Simulation summary

Task: estimate the DFT-HSE06 result for a C vacancy near the interface of SiO2 on 4H-SiC(1-100) (2.0 Å into the 4H-SiC from interface 1, at a site bonded to 4 Si) (remark: one site in one model; this method missed its lab check; includes rebonding).
Answer: mass-weighted displacement ΔQ between the charge states (0/-2) 6.7 amu^½ Å

Task: estimate the HISS result for a defect pair of an O vacancy and a Hf vacancy in monoclinic hafnium dioxide (O sublattice position coordinated by 3 Hf atoms, mean separation 2.08 Å, total spin magnetization 0 μB (charge state -2), 1 μB (charge state -3), metastable state of the -2 defect).
Answer: mass-weighted displacement ΔQ between the charge states (-2/-3) 3.56 amu^½ Å and largest displacement of an atom between the charge states (-2/-3) 0.18 Å